Computed values

| compound | space group | theory | result |
|---|---|---|---|
| V2FeRh intermetallic | P4/mmm, tetragonal | r²SCAN | V 3d orbital occupancy per atom 3.9; occupied V 3d band center relative to the Fermi level -2.33 eV; Fe 3d orbital occupancy per atom 6.7; occupied Fe 3d band center relative to the Fermi level -3.09 eV; Rh 4d orbital occupancy per atom 8.3; occupied Rh 4d band center relative to the Fermi level -3.51 eV |
| 1:2 ordered perovskite barium calcium tantalate | - | r²SCAN | incompressibility 136 GPa |
| CsMnGe2Br8 | P-1, triclinic | r²SCAN+U+rVV10 | effective electron mass at 9° to the a direction 0.93 mₑ; effective mass of electrons (10° from the normal to the a–c plane) 3.2 mₑ |
| K2CrBr4 | P4/mmm | r²SCAN+U+rVV10 shifted to the HSE06 gap | direct optical absorption onset E_onset at 1 μm⁻¹ 4.96 eV; calculated optical absorption onset relative to E_g 0.73 eV; direct optical absorption onset E_onset at 10 μm⁻¹ 5.03 eV; optical absorption coefficient for vertical transitions at a wavelength of 589 nm 0.00 per μm; ideal solar cell efficiency for a 0.5 μm thick absorber with direct absorption only 0.0 % |
| Ni2InGeO6 | P1 | r²SCAN+U | electron effective mass 4.50 mₑ |
| Ba3Ga2 | C2/c | r²SCAN | Ba 5p orbital occupancy per atom 6.0; occupied Ba 5p band center relative to the Fermi level -14.21 eV; Ga 4s orbital occupancy per atom 1.5; occupied Ga 4s band center relative to the Fermi level -5.50 eV; Ga 4p orbital occupancy per atom 3.1; occupied Ga 4p band center relative to the Fermi level -1.06 eV |
| Zr2Rh2Ga | Immm | r²SCAN | nearest-neighbour Rh–Ga distance 2.55 Å; nearest-neighbour Zr–Rh distance 2.71 Å |
| YSc3Zn4 | P4/mmm | r²SCAN | electronic DOS at the Fermi energy 0.82 per eV per atom |
| yttrium molybdenum oxide Y2MoO5 | Pnma, orthorhombic | r²SCAN+U shifted to the HSE06 gap | n (E ∥ a, λ = 589 nm) 2.28; refractive index n along [010] at λ = 589 nm 2.34; refractive index n_c at 589 nm 2.31 |
| LaCuGa2 intermetallic | Cmcm, orthorhombic | r²SCAN | unscreened free-electron (Drude) plasma energy 3.04 eV; smallest principal Drude plasma energy ħω_p 2.78 eV; lowest plasmon energy 13.10 eV; opaque-surface solar absorptance α_sol 41 %; luminous transmittance of a 10 nm thick film 17 %; hyperbolic bandwidth 0.00 eV |
| Ti2Fe2Ni2GaAl | P-4m2, tetragonal | r²SCAN | slope of ln(magnetic moment) vs. ln(volume) 2.40; bulk modulus (K) 166 GPa |
| Y3Pt2Zn9 intermetallic | Immm, orthorhombic | r²SCAN | calculated energy band gap 0.00 eV |